{"compound": "CaInP", "space_group": "P3m1", "method": "PBEsol", "elastic Debye temperature [K]": 293.6}
{"compound": "HgAlAsSe", "space_group": "R3m", "method": "PBEsol+D3(BJ)", "elastic constant C13 [GPa]": 47.52, "elastic constant C33 [GPa]": 125.3, "elastic constant C44 [GPa]": 21.96, "Poisson's ratio (Hill average)": 0.340, "longitudinal speed of sound in a polycrystal [km/s]": 3.950, "transverse speed of sound in a polycrystal [km/s]": 1.945}